MnWO4 (space group Cmcm, #63) | r2SCAN+U | magnetic moment 0.0 μB per atom